Simulation summary

r²SCAN gives Sr2CaPtO6 in #14 a mean Bader charge (Sr) of 1.63 e, a mean Bader charge (Ca) of 1.56 e, a mean Bader charge (Pt) of 1.99 e and a mean Bader charge (O) of -1.13 e.
r²SCAN predicts that TaRh2Pt in #123 has a mean Bader charge (Ta) of 1.69 e, a mean Bader charge (Rh) of -0.41 e and a mean Bader charge (Pt) of -0.86 e.
r²SCAN gives CrRuRh2 in I4/mmm a mean Bader charge (Cr) of 0.96 e, a mean Bader charge (Ru) of -0.09 e and a mean Bader charge (Rh) of -0.43 e.
r²SCAN gives CsCl-type LiHg in #221 a mean Bader charge (Li) of 0.87 e and a mean Bader charge (Hg) of -0.87 e.